| formula | space group | functional | calculated direct gap E_g^dir [eV] |
|---|---|---|---|
| SrMg₃GeN₄ | P4₂/m | HSE06 | 3.42 |
| zinc beryllium telluride ZnBe₃Te₄ | I4̄2m | HSE06 | 2.73 |